Crystal; Symmetry; Method; Result
orthorhombic Ni-Ga compound Ni5Ga3; Cmmm; r²SCAN; "density 9.08 g/cm³; energy above competing phases -4 meV/atom; cohesive energy 4.33 eV/atom; states at Fermi level 0.48 per eV per atom"
orthorhombic aluminium oxybromide (AlOBr); Pmmn; an optimally tuned hybrid with spin-orbit coupling; computed band gap 7.30 eV
orthorhombic caesium tantalate (CsTaO3); Pmma; r²SCAN; "density 6.16 g/cm³; cohesive energy 6.19 eV/atom"
tetragonal Na-Li-Au compound Na2Li2Au; P4/nmm; r²SCAN; "width of the hyperbolic range of photon energy 0.00 eV; chroma C* 5; lightness L* 94; redness a* -1; yellowness b* 5; least plasma energy over polarisations 5.43 eV"
cubic Li-Mg-Cd-In compound LiMgCdIn; F-43m; PBEsol; formation energy -0.20 eV/atom
cubic Cs2LiTlF6 (cesium lithium thallium fluoride); Fm-3m; r²SCAN; "strongest infrared line 176 cm⁻¹; strength of the strongest infrared line 1229 km/mol per formula unit; strength per volume of all the infrared lines 13.97 km/mol per Å³; share of the strongest infrared line in the strength of all 52 %; highest vibration at Γ, without the longitudinal shift 431 cm⁻¹"
tetragonal Na2CaSnTe4 (sodium calcium tin telluride); I-42m; HSE06; computed least direct gap 1.21 eV
monoclinic Ca2(CN2)I2; C2/m; HSE06; computed least direct gap 4.95 eV